The initial uptake of dicarbonyl(methylcyclopentadienyl)(nitrosyl)molybdenum after the inhibitor acetylacetone (enol) (100 Pa; a layer with a one-molecule gap in each cell wherever it stays) on bare TiN(100) vs. amorphous SiO2 (4.1 OH nm⁻²) (10 Pa precursor partial pressure) was studied in transition-state theory on optB88-vdW//r2SCAN+rVV10 (no better than guessing on published processes) (remark: r2SCAN+rVV10 missed its lab check on sticking probabilities; first steps on ideal surfaces, not a film's selectivity; one patch of a glass that a learned potential made; the slab has a lower form; this approach missed its lab check on selectivity; uptake on TiN(100) is rough), where its log₁₀ of the uptake selectivity ratio, TiN(100) over SiO2, at 250 °C equals 2.4 and its log₁₀ of the uptake selectivity ratio, TiN(100) over SiO2, at 350 °C equals 1.8.